CuAl3 [P4/mmm] by r²SCAN (remark: without LO-TO splitting) → highest Γ-point phonon frequency 304 cm-1
HfTi3O8 [P-4m2, #115] by GGA-PBE (remark: without LO-TO splitting) → highest Γ-point phonon frequency 686 cm-1
InAlAsBi [Pmm2] by PET-OMat-S (machine-learned potential) (remark: without LO-TO splitting) → highest Γ-point phonon frequency 294 cm-1
Mn5Co3N2 [Pmm2, #25] by PET-OMat-S (machine-learned potential) (remark: without LO-TO splitting) → highest Γ-point phonon frequency 663 cm-1